Computed values

TiRe3 [Immm] | PBEsol+DMFT at 600 K with a fixed double counting, paramagnetic | band gap of the paramagnetic state from DMFT: 0.0 eV | DFT+DMFT mass enhancement factor: 1.02 | linear specific-heat coefficient γ (DMFT, per f.u.): 6.6 mJ/(mol K²) | DMFT instantaneous local magnetic moment: 1.561 μB | DMFT local moment m_loc on long timescales: 0.01 μB
BHf2N [Cmcm] | the RPA on the bulk modulus (on r²SCAN's orbitals) | bulk modulus in the random-phase approximation: 236 GPa
Al2Ca4O11Si2 [C2] | HSE06 hybrid DFT | calculated minimum vertical gap between the valence and conduction bands: 6.57 eV
chalcopyrite CuGaSe2 [I-42d] | HSE06 hybrid DFT | calculated band gap Eg: 1.4 eV; vs lab value: band gap 1.67 eV (chalcopyrite, direct)